First-principles data

Compound  Case  Functional  Remark  Result
the reaction Mo(PF3)6* → Mo(PF3)5* + PF3* on Mo(110) precovered with 6.8 O per nm²  1.75 nm² cell  harmonic transition-state theory on optB88-vdW//rev-vdW-DF2  the same calculation in rev-vdW-DF2 missed its lab check on clean surfaces' barriers  log10(k1/s⁻¹), forward step, T = 200 °C -0.4; log10(k1/s⁻¹), forward step, T = 300 °C 2.1; log10(k1/s⁻¹), forward step, T = 400 °C 3.8; log₁₀ of the reaction probability per gas-surface collision at 300 °C, without blocking by the layer -8.6
the reaction CHCHCH* → C2H2* + CH* on Ir(100)  -  harmonic transition-state theory on RPBE//rev-vdW-DF2  -  log10(k1/s⁻¹), forward step, T = 200 °C 3.0; log10(k1/s⁻¹), forward step, T = 300 °C 4.8; log10(k1/s⁻¹), forward step, T = 400 °C 6.0; log10 of the reverse rate constant in s⁻¹ at 300 °C, per site at unit coverages -1.4